Simulation summary

Compound  Space group  Method  Result
Fe2Rh3Pt2  Cmmm  r2SCAN  theoretical SOC-corrected band gap 0.00 eV
Cs2YGaBr6  P21/c  r2SCAN+rVV10  formation enthalpy -1.82 eV atom⁻¹